Simulation summary

1. Au [Fm3̄m], uniaxially strained by -0.8% along [001]: PBEsol volumetric mass density 19.24 g/cm3, avg. NN distance r_NN 2.880 Å, minimum first-shell coordination distance d_min of Au 2.880 Å, first-shell Au bond distance (max.) 2.897 Å, mean transverse normal strain 0.386 %; vs expt.: unstrained Au (fcc, Fm-3m): density 19.32 g/cm³ (273 K)
2. Cr₂Fe₂Ni [Fmm2]: PBE volumetric mass density 8.021 g/cm3, avg. NN distance r_NN 2.443 Å, lattice parameter a 2.934 Å, cell length b 3.914 Å, c-axis lattice parameter 19.79 Å, average nearest-neighbor distance at the 14-coordinate Cr site 2.618 Å